{"compound": "Li2MoO3", "space_group": "C2/m", "method": "r2SCAN+U", "formation energy [eV/atom]": -2.14}
{"compound": "PrMnNi4", "space_group": "F-43m", "method": "r²SCAN", "formation energy [eV/atom]": -0.20}
{"compound": "CsMnFe3F12", "space_group": "R3m", "method": "r²SCAN", "formation energy [eV/atom]": -2.76}
{"compound": "orthorhombic La4O4Se3", "space_group": "Imm2", "system": "no spin", "method": "r2SCAN+rVV10", "formation energy [eV/atom]": -3.15}
{"compound": "hexagonal LiTl2LuF6", "space_group": "P63mc", "method": "HSE", "formation energy [eV/atom]": -2.99}
{"compound": "orthorhombic HfOsGe", "space_group": "Pnma", "method": "GGA-PBE", "formation energy [eV/atom]": -0.55}
{"compound": "monoclinic YSbO4", "space_group": "P2/c", "method": "LDA", "formation energy [eV/atom]": -2.71}
{"compound": "monoclinic ordered GeSe0.5S0.5", "space_group": "P21/m", "method": "vdW-DF3-opt2", "formation energy [eV/atom]": -0.29}